| formula | space group | method | calculated electronic band gap [eV] |
|---|---|---|---|
| Zn<sub>2</sub>AgTlAs<sub>2</sub>S<sub>6</sub> | I222 | HSE | 2.4 |